- NZr (space group P6_3/mmc, no. 194), initially P63/mmc: DFT-PBE formation energy -1.76 eV per atom; vs experiment: NZr (Fm-3m): formation enthalpy = -87 kcal/mol (298 K)
- ZrSnS4, sheet, +1.6% uniaxial strain in its plane, at right angles to a shortest lattice vector: DFT-r2SCAN (remark: without LO-TO splitting) highest optical phonon frequency at Γ 349 1/cm